Simulation summary

## MgMnBi [P21/m]
r2SCAN results
net magnetic moment μ: 0.00 μB per atom

## ordered PdTe1.6Se0.4 [Cm]
r²SCAN+rVV10 results
formation energy from the elements: -0.34 eV atom⁻¹